With r2SCAN+rVV10, we obtain for NiCu3(1 0 0) (I4/mmm, No. 139) (film 8.9 angstroms in thickness) a density of electronic states g(E) within roughly 0.2 eV on either side of the Fermi level of 0.459 states/eV per atom. With DFT (r2SCAN), we obtain for Mn substituting for B in BN (F-43m) (1 in 27) a net spin magnetic moment per cell of 4 μ_B.